* PS₄SnTl (space group Pna2₁), (010)-oriented surface, outermost layer Tl (out of TlPS), subsurface S, S, PS (out of TlPS), Sn, S, S, Sn, TlPS, S, S, S, S, TlPS and Sn, from the bulk band edges: r²SCAN+rVV10 ionization energy 4.98 eV
* La2BiCuS5 (space group Pnma), (100) surface, ending in S over Bi, from the bulk band edges: r2SCAN ionization energy 5.12 eV
* ZnPt(CN)4 (space group P42/mcm), (111) surface, ending in half a plane of Pt over ZnCN, from the bulk band edges: r2SCAN ionization energy 7.91 eV
* Ag₃Cu₃P₂S₈ (space group P1), (01-1)-oriented surface, outermost layer Ag, subsurface S, from the bulk band edges: r2SCAN ionization energy 5.29 eV
* Ba₂Cr₂CsF₁₁ (space group I4/mmm), (103)-oriented surface, outermost layer a half-occupied layer of F, subsurface 2 F, from the bulk band edges: HSE06 ionization energy 7.65 eV
* O₅Si₂Sr (space group Cmce), (112)-oriented surface, outermost layer a half-occupied layer of O, subsurface SiO₂, from the bulk band edges: HSE06 ionization energy 7.43 eV
* Cu₂STe₂Zr (space group C2/m), (100)-oriented surface, outermost layer Cu, subsurface TeS, from the bulk band edges: r2SCAN ionization energy 4.50 eV
* O₄Pb₃ (space group Pbam), (100)-oriented surface, outermost layer 2 O, subsurface 3 Pb, from the bulk band edges: HSE06 ionization energy 6.47 eV
* Ca₆HfO₈ (space group Fm-3m), (100)-oriented surface, outermost layer O, subsurface Ca₄O₂, from the bulk band edges: r2SCAN ionization energy 4.79 eV
* Cu₂O₄Zn (space group Fd-3m), (111)-oriented surface, outermost layer Cu, subsurface Zn, from the bulk band edges: HSE06 ionization energy 4.30 eV
* ordered Sb₂Se₂.₂₅S₀.₇₅ (space group P-1), (012)-oriented surface, outermost layer SeS, subsurface 4 Sb, from the bulk band edges: HSE06 ionization energy 5.59 eV
* danburite (B₂CaO₈Si₂), (001)-oriented surface, outermost layer CaB₂O₃, subsurface 2 O, from the bulk band edges: HSE06 ionization energy 8.49 eV
* CaTiN2 (space group Pmmn), (001) surface, ending in Ca over N, from the bulk band edges: HSE06 ionization energy 3.46 eV
* La₆MoO₁₂ (space group R-3), (0001)-oriented surface, outermost layer 3 O, subsurface 3 O and 3 La, from the bulk band edges: HSE06 ionization energy 6.36 eV
* NbO₂ (space group I4₁/a), (100)-oriented surface, outermost layer 2 O, subsurface Nb, from the bulk band edges: HSE06 ionization energy 5.69 eV
* CuGa₃P₂Se₂ (space group P-4m2), (114)-oriented surface, outermost layer CuGa₃P₂Se₂, subsurface CuGa₃P₂Se₂, from the bulk band edges: HSE06 ionization energy 5.41 eV
* LiCaMgSiN3 (space group C2/m), (11-1) surface, ending in CaN over LiMg, from the bulk band edges: r2SCAN ionization energy 3.19 eV
* ordered Hg₀.₂₅Zn₀.₇₅Te (space group Pmn2₁), (010)-oriented surface, outermost layer Zn₂Te₂, subsurface Te, from the bulk band edges: HSE06 ionization energy 5.54 eV
* Cs2PdH4 (space group P42/mnm), (101) surface, ending in Cs over 2 H, from the bulk band edges: HSE06 ionization energy 4.74 eV
* Ag₃F₆Mg (space group P2₁/c), (001)-oriented surface, outermost layer Ag, subsurface F, from the bulk band edges: HSE06 ionization energy 7.19 eV
* Gd₃La₅O₁₂ (space group P1), (010)-oriented surface, outermost layer GdO₂, subsurface La₂O, from the bulk band edges: r2SCAN ionization energy 4.37 eV
* alpha-Al2O3 (space group R-3c), (10-11) surface, ending in O over Al, O and Al, from the bulk band edges: HSE06 ionization energy 9.38 eV
* Al4SiO8 (space group C2/m), (20-1) surface, ending in O over Al, from the bulk band edges: HSE06 ionization energy 10.36 eV
* Mg₆O₈Si (space group Fm-3m), (100)-oriented surface, outermost layer Mg₂SiO₄, subsurface O, from the bulk band edges: HSE06 ionization energy 6.98 eV